According to r2SCAN ΔSCF, a hydroxyl's O at interstitial H (charge +1) in InGaZnO4 (amorphous, low density, 4.75 g/cm³) (remark: a learned potential made the glass; without the cell's charged background, about 0.2 eV higher per unit of positive charge; some sites aren't minima in HSE06; some sites include a lasting rearrangement of the glass) has a ΔBE(O 1s) vs. the defect-free film's O mean, avg. of the 3 sites bonded to 2 In + 1 Zn of 1.58 eV, a mean O 1s binding energy of the 3 sites bound to 3 In minus that of all O atoms in the defect-free film of 1.87 eV, a ΔBE(O 1s) vs. the defect-free film's O mean, avg. of the 3 sites bonded to 1 In + 1 Ga of 1.90 eV, an avg. ΔBE(O 1s) (3 sites bonded to 1 In + 1 Ga + 1 Zn, vs. mean O BE of the defect-free film) of 1.96 eV and a ΔBE(O 1s) vs. the defect-free film's O mean, avg. of the 7 sites bonded to 1 In + 2 Zn of 1.57 eV.
At the scalar-relativistic r2SCAN level, a two-atom system of uncharged Ca and Ta in free space (lowest electronic state found, unrestricted calculation) shows a number of spin-up minus spin-down electrons with the atoms 1.3 Å apart of 3, a number of spin-up minus spin-down electrons with the atoms 1.4 Å apart of 3, a number of spin-up minus spin-down electrons with the atoms 1.5 Å apart of 3, a number of spin-up minus spin-down electrons with the atoms 1.6 Å apart of 3, a number of spin-up minus spin-down electrons with the atoms 1.8 Å apart of 5 and a number of spin-up minus spin-down electrons with the atoms 2 Å apart of 5.
At the PBEsol level, CaTiO3 (perovskite) ((001) film clamped to the lattice of SrRuO3, space group Pmn21, pseudocubic axes a ≤ b) (remark: the same calculation in PBEsol on the r2SCAN+rVV10 structure missed its lab check) shows an ε_∞,aa of 5.62, an ε_∞ along b of 5.62 and an ε_∞ (E ∥ c) of 6.00.
According to PBEsol, the Pd_Mo-V_Mo associate in body-centered cubic Mo (at the lowest point of the migration energy curve) (remark: this method missed its lab check) has a V_rel of -7.0 Å³.
At the r²SCAN level, an O atom (neighbours Ga at 1.87 Å (which has 4 O), Ga at 1.92 Å (4 O), Ga at 2.12 Å (5 O); 3.95 Å from the defect) at an O vacancy (charge +2; the missing O was bonded to 1 In and 2 Ga; nearest metals Ga at 2.4 Å, In at 2.5 Å, Ga at 2.9 Å, Ga at 2.9 Å and Ga at 3.3 Å) in amorphous indium gallium zinc oxide with an atomic ratio of In:Ga:Zn = 1:4:1 (remark: not checked against measurements; a learned potential made the glass; without the cell's charged background, about 0.2 eV higher per unit of positive charge; with the core hole its sign may differ) shows an initial-state O 1s core-level shift (CLS) from the mean O binding energy in the defect-free film of 0.37 eV and an initial-state oxygen 1s core-electron binding energy minus that of the same atom without the defect of 0.91 eV.
At the r2SCAN+rVV10 level, P21/c HfO2 with 6.25% of the cations replaced by Al, charge-balanced by O vacancies at 1.56% site concentration (Hf30Al2O63 SQS supercell, one configuration, matched to the polar phase's (111) plane at -2% biaxial strain, own lowest-energy orientation) (remark: the monoclinic phase is strongly distorted) shows a Bader charge of Al (average) of 2.59 e, a Bader charge of Hf (average) of 2.72 e and a Bader charge of O (average) of -1.38 e.
At the transition-state theory on optB88-vdW//r2SCAN+rVV10 level, the reaction O-H* + HfCp(NMe2)3 → O-Hf(C5H5)(NMe2)2* + HNMe2 (HfCp(NMe2)3 = (cyclopentadienyl)tris(dimethylamido)hafnium) at a full inhibitor layer of 2,2,6,6-tetramethyl-3,5-heptanedione (enol) (bound by Hthd + OH* → C11H19O2* + H2O; 1.4 per nm²), less one molecule per cell, on amorphous SiO2 with 4.1 OH per nm² (1.45 nm² cell, gas at 10 Pa) (remark: not checked against measurements; from a constrained structure, not a true saddle; one patch of a glass that a learned potential made; the slab has a lower form; with estimated vibrations) shows a log10 of the site-normalised net rate (s⁻¹) at 150 °C, parallel reactions not considered of 4.1, a log10 of the site-normalised net rate (s⁻¹) at 250 °C, parallel reactions not considered of 4.1 and a log10 of the site-normalised net rate (s⁻¹) at 350 °C, parallel reactions not considered of 3.8.
At the rev-vdW-DF2 level, F_ad on the (110) face of W (1.8 F atoms per nm², energetically preferred site) shows a greatest distance moved by a host atom of 0.06 Å and an energy cost of distorting the host lattice of 0.09 eV.